Calculated properties

[CCSD(T) at the basis limit] the insertion of Al(NH2) into H3Si-NH2: BE of the complex = 24.31 kJ/mol, activation barrier for insertion = 46.68 kJ/mol, ΔE_rxn = -137.63 kJ/mol
[r2SCAN (VASP, relaxed)] antimony impurity occupying silicon site 1, surrounded by 4 Pt, in an amorphous Pt0.50Si0.50 contact layer on silicon (sample 2): impurity segregation energy from the bulk = -0.552 eV, electron injection barrier shift = -0.0867 eV, change in volume relative to the undoped structure = 5.12 Å^3
[r2SCAN (our DFT code, four layers)] oxygen on a monolayer of Pt on Au(111) at +2% strain: adsorption energy E_ads of O at 1/4 monolayer = -1.94 eV, adsorption-induced work-function shift ΔΦ at θ = 1/4 ML = -0.06 eV
[r2SCAN (CP2K, on a learned potential's structure)] Σ3(111) Rh grain boundary with two vacancies (large-volume site and compressed site, 3-fold supercell): specific resistance = 0.6829 fΩ m²
[BEEF-vdW (Quantum ESPRESSO)] oxygen on the (110) face of vanadium subjected to -4.9% strain: adsorption energy E_ads of O at 1/4 monolayer = -4.83 eV, O adsorption energy (θ = 1/4 → 1/2 ML) = -3.80 eV, energy of adsorption of additional oxygen from 1/2 up to 1 monolayer coverage = -2.73 eV
[the mean of r2SCAN and BEEF-vdW] O on Ir/Ir/Rh(111) (ε = -3.7%): adsorption energy E_ads of O at 1/4 monolayer = -1.39 eV, O adsorption energy (θ = 1/4 → 1/2 ML) = -1.04 eV, adsorption-induced work-function shift ΔΦ at θ = 1/4 ML = 0.46 eV, ω_⊥ of adsorbed O at θ = 1/4 ML = 530 cm-1, ΔE_swap of the top two layers with O adsorbed = 0.00 eV per atom
[r2SCAN (CP2K, on a learned potential's structure)] O-segregated Σ3(111) Cu GB (3-fold cell, interstitial site 3): specific resistance = 1.838 fΩ m²
[PET-MAD (a learned potential, unrelaxed)] amorphous Ti0.33(Si,Ge)0.67 contact to Si0.5Ge0.5 with Si replaced by B at film site 10 (sample 3, neighbouring atoms 5 Ti, 2 Ge and 2 Si): impurity segregation energy from the bulk = -0.379 eV
[PET-MAD (a learned potential)] W Σ13(510) GB with interstitial Cl at site 1: per-defect segregation energy = -2.89 eV, grain-boundary energy γ_GB = 0.413 J m-2, grain boundary expansion = 0.687 Å
[r2SCAN (VASP, relaxed, spin orbit: False)] In_Si at the a-Ti0.50Si0.50/Si contact (plane 4, site 4, 4 Si neighbours, sample 3): impurity segregation energy from the bulk = -0.844 eV, electron injection barrier shift = 0.656 eV, change in volume relative to the undoped structure = 8.09 Å^3
[BEEF-vdW (VASP)] +0.7%-strained Ru(1 ML)/Rh(111) surface with adsorbed oxygen: adsorption energy E_ads of O at 1/4 monolayer = -2.78 eV, adsorption-induced work-function shift ΔΦ at θ = 1/4 ML = 0.24 eV, ω_⊥ of adsorbed O at θ = 1/4 ML = 470 cm-1
[PET-MAD (a learned potential)] Si(001)/SiO2 interface (model A) with Si hopping via O-Si⁴⁺-O around site 3 (θ(Si-O-Si) = 124°, 162°): formation energy with respect to the atom in crystalline silicon = 4.13 eV, total-energy change for the migration step = 0.062 eV